the study of adsorption in HSE06 (starting from r2SCAN's structures) predicts that K₅GeAs₃(100) surface (#62) (remark: at this coverage) has an adsorption energy of H by HSE06 of 0.35 eV and an adsorption energy of H less that of S by HSE06 of 1.59 eV.

r2SCAN+rVV10 gives Ag₁₆Sn₇TcSe₁₆S₈ (#6) a bulk modulus of 44 GPa.